Computed values

At the r2SCAN+rVV10 level, C6H6CeNO8S (P-1) shows a gap slope with pressure of -76.0 meV/GPa, a theoretical gap slope with log volume of 2.86 eV and a hydrostatic bulk modulus of 37.7 GPa.

At the r²SCAN level, MnScSi2 (Pbam, #55) shows a volume of 14.8 Å³ per atom.